{"formula": "rhombohedral TlYbS₂", "sg": "R-3m", "xc": "r2SCAN meta-GGA", "lattice constant a [Å]": 4.043, "lattice parameter c [Å]": 20.15, "experimental value": "a = 4.01, c = 22.53 Å (alpha-NaFeO2 type)"}
{"formula": "monoclinic Ga₄P₃Sb", "sg": "Cm", "xc": "SevenNet-l3i5 (machine-learned potential)", "formation enthalpy [eV atom⁻¹]": -0.31}
{"formula": "ScAlO₃ perovskite", "case": "C substitutional on O (C_{O}) (site 1 of 2), 8.33% C", "xc": "HSE06 hybrid DFT", "remark": "doubtful: two programs disagree under PBEsol", "maximum spin magnetic moment on a single atom [Bohr magnetons]": 1.066}
{"formula": "tetragonal ScAg₅", "sg": "P4/mmm", "xc": "HSE12s", "N(E) within ~0.4 eV of EF [states/eV per atom]": 0.352}
{"formula": "tetragonal BaSr₂SnO", "sg": "P4/mmm", "xc": "r2SCAN meta-GGA", "B0 [GPa]": 46}
{"formula": "Nb3S4", "sg": "P63/m", "case": "Li substituting for Nb, 1 in 12", "xc": "r2SCAN+rVV10", "substitution energy [eV]": 0.39}
{"formula": "Cu2InSe2S", "sg": "Cc", "xc": "r2SCAN meta-GGA", "N(E) within ~0.4 eV of EF [states/eV per atom]": 0.480}
{"formula": "Ir2NiO6", "sg": "P42/mnm", "case": "(001) surface, 13.9 Å film", "xc": "BEEF-vdW", "WF [eV]": 6.15}